Task: estimate the optB88-vdW//r2SCAN+rVV10 result for the reaction Ru(tmm)(CO)3 → Ru(tmm)(CO)2* + CO (Ru(tmm)(CO)3 = tricarbonyl(trimethylenemethane)ruthenium) at a full inhibitor layer of aniline (bound by aniline → aniline*; 3.3 per nm²) on amorphous HfO2 surface with 6.7 F atoms per nm² (surface cell area 1.19 nm²) (remark: not checked against measurements; one patch of a glass that a learned potential made; the slab has a lower form).
Answer: reaction energy with the products still adsorbed, referenced to the separated reactants 1.15 eV and reaction energy between isolated reactants and isolated products 1.36 eV